First-principles data

formula  case  functional  remark  solution energy (taking up bixbyite Gd2O3 and giving off monoclinic HfO2) [eV per Gd]
slab model of the orthorhombic Pca21 HfO₂ (111) surface (free-standing, 6 cation layers)  P along c, +P face capped with 1 OH⁻ and −P face with 1 H⁺, 2 Gd substituting Hf plus 1 O vacancy per 45 Å² cell, dopants in the top cation layer of the −P face  PBEsol on r²SCAN+rVV10 geometries  not checked against measurements; includes a lasting rearrangement of the host  -0.505